DFT results

SrPt4As6 [C2/c] was studied in r²SCAN, where its mean Bader basin volume (Sr) equals 17.9 Å³, its mean Bader basin volume (Pt) equals 22.4 Å³ and its mean Bader basin volume (As) equals 18.4 Å³. Within r²SCAN+rVV10, C10H12ClCuNO4 [P-1] is found to have an electron density of states mass of 14 m_e, an effective density of conduction states at 300 K of 1.3e+21 per cm³, a distance to the next conduction band of its spin of 1.30 eV, a hole density of states mass of 21 m_e, an effective density of valence states at 300 K of 2.3e+21 per cm³ and a distance to the next valence band of its spin of 0.29 eV. Within r²SCAN, In3 Sn2 Sr2 [C2/m, #12] is found to have a volume of 30.0 Å³ per atom. Co1 Cs2 S4 V1 [Fddd, #70] was studied in r²SCAN+rVV10, where its largest spin moment within a sphere equals 1.93 μB.